Crystal; Symmetry; Functional; Remark; Energy of formation [eV/atom]
Hf₈Ru₃Zn; P4/mmm; BEEF-vdW; -; -0.41
Nb₂WReSe₈; Pmm2; HSE06; doubtful: it includes the strain energy of another functional's geometry; -0.70